First-principles data

## bare W(110) surface, tricarbonyl(cycloheptatriene)molybdenum adsorbed on a full inhibitor layer of butanal (bound by butanal → C4H7O* + ½ H2; 4.0 per nm²), less one molecule per cell,, 1.48 nm² slab cell, gas phase at 10 Pa
transition-state theory on r2SCAN+rVV10 results
remark: not checked against measurements; the adsorbed molecule has taken so much charge that it has all but reacted; the inhibitors move aside, over an unknown barrier; with estimated vibrations
log10 of the equilibrium fractional coverage by the intact molecule, ignoring reactions (250 °C): 0.0

## a-SiO2 (4.1 OH/nm²), reaction O-H* + Mo(MeCp)(CO)2(NO) → O-Mo(CO)2(NO)* + MeCpH (Mo(MeCp)(CO)2(NO) = dicarbonyl(methylcyclopentadienyl)(nitrosyl)molybdenum) at a full inhibitor layer of acetic acid (bound by AcOH + OH* → C2H3O2* + H2O; 3.4 per nm²), less one molecule per cell,, 1.45 nm² slab cell, gas phase at 10 Pa
transition-state theory on optB88-vdW//r2SCAN+rVV10 results
remark: not checked against measurements; a higher saddle may lie on the way; an unconfirmed saddle; one patch of a glass that a learned potential made; the slab has a lower form; with estimated vibrations
log10 of the net rate per site in s⁻¹, ignoring competing reactions (150 °C): -9.5
log10 of the net rate per site in s⁻¹, ignoring competing reactions (250 °C): -8.0
log10 of the net rate per site in s⁻¹, ignoring competing reactions (350 °C): -6.9

## bare Cu(111) surface, bis(ethylcyclopentadienyl)ruthenium adsorbed on a full inhibitor layer of 1,2-ethanedithiol (bound by ethanedithiol → C2H5S2* + ½ H2; 6.1 per nm²), less one molecule per cell,, surface cell area 1.48 nm²
transition-state theory on r2SCAN+rVV10 results
remark: not checked against measurements; the reference layer relaxed to a lower form; with estimated vibrations
Arrhenius activation energy of molecular desorption (250 °C): 0.72 eV
log10 of the prefactor of molecular desorption in s⁻¹ (250 °C): 18.2
log10 of the rate constant of molecular desorption in s⁻¹ (150 °C): 9.6
log10 of the rate constant of molecular desorption in s⁻¹ (250 °C): 11.3
log10 of the rate constant of molecular desorption in s⁻¹ (350 °C): 12.4

## bare Ru(0001) surface, reaction Ru(tmm)(CO)3 → C7H5O3Ru* + H* (by C-H scission; Ru(tmm)(CO)3 = tricarbonyl(trimethylenemethane)ruthenium) at a full inhibitor layer of diethyl sulfide (bound by Et2S → C2H5S* + C2H5*; 2.5 per nm²), 1.57 nm² slab cell, gas phase at 10 Pa
transition-state theory on r2SCAN+rVV10 results
remark: not checked against measurements; from a constrained structure, not a true saddle; the inhibitors move aside, over an unknown barrier; the top may be a constrained point on the way into the layer; with estimated vibrations
log10 of the prefactor of the reaction from the adsorbed state in s⁻¹ (250 °C): 12.8
log10 of the rate constant of the reaction from the adsorbed state in s⁻¹ (250 °C): 3.3